revPBE+D3 predicts that monoclinic TaNi₃ has a formation energy per atom of -0.38 eV atom⁻¹. Measurements on CrO2 (P42/mnm) find a formation enthalpy of -582.8 kJ/mol (298 K). PBE+D3 gives rutile CrO2 [P42/mnm] a formation energy per atom of -1.92 eV atom⁻¹. When K2Si2O5 (Cc) is measured, the formation enthalpy is -2508.7 kJ/mol (monoclinic, 298 K). SCAN predicts that dipotassium disilicate (K₂Si₂O₅) [#9] has a formation energy per atom of -2.76 eV atom⁻¹. Experimentally, ZnCO3 (R-3c) has a formation enthalpy of -812.78 kJ/mol, or -1.6848 eV/atom (298.15 K). r2SCAN+D4 predicts that smithsonite (ZnCO3) [R-3c] has a formation energy per atom of -1.61 eV atom⁻¹. vdW-DF3-opt2 predicts that GaV4S8 [F-43m] has a formation energy per atom of -1.02 eV atom⁻¹. r2SCAN+rVV10 predicts that Cs2HgSn3Se8 [P212121] has a formation energy per atom of -0.72 eV atom⁻¹. r2SCAN, corrected for spin-orbit coupling gives HfAu₃ [#59] a formation energy per atom of -0.53 eV atom⁻¹. HSE gives CsTbCdSe₃ [#63] a formation energy per atom of -1.55 eV atom⁻¹.